DFT (LDA) predicts that bismuth incorporated on the molybdenum sublattice (site 2 of 2) in ZrWMo2S8 (P3m1) (1 in 8) has an average DOS within approximately ±0.4 eV of the Fermi level of 0.224 states/eV per atom.

HISS predicts that Ti4WRu3 (P4/mmm) has an average DOS within approximately ±0.4 eV of the Fermi level of 0.362 states/eV per atom.

rVV10 predicts that lutetium incorporated on the titanium sublattice in 1T-TiSe2 (5.56% Lu) has an average DOS within approximately ±0.4 eV of the Fermi level of 0.336 states/eV per atom.

DFT-r2SCAN predicts that a neutral molybdenum antisite on the titanium site in TiMoCN (P6_3mc) (32-atom cell) has an average DOS within approximately ±0.4 eV of the Fermi level of 0.457 states/eV per atom, a spin polarisation near the Fermi level of -9.95 %, a total magnetic moment per cell of 6.229 μB and a maximum atom-resolved spin moment of 0.507 μB.

DFT-PBEsol gives AgSbS3 (C2/m) an average DOS within approximately ±0.4 eV of the Fermi level of 0.394 states/eV per atom.

HSE12s+SOC gives Zn substituting for Ni (site 5 of 5) in PtNi12Sb3 (P4/mmm) (8.33% Zn) an average DOS within approximately ±0.4 eV of the Fermi level of 0.469 states/eV per atom.

DFT-r2SCAN gives a neutral vanadium antisite on the zinc site in VZn3Ga3 (R-3m) (28-atom cell) (remark: doubtful) an average DOS within approximately ±0.4 eV of the Fermi level of 0.312 states/eV per atom, a spin polarisation near the Fermi level of 4.96 %, a total magnetic moment per cell of 2.335 μB and a maximum atom-resolved spin moment of 2.201 μB.

DFT-r2SCAN predicts that ZrTa2MoGe2 (Fmm2) has an average DOS within approximately ±0.4 eV of the Fermi level of 0.656 states/eV per atom.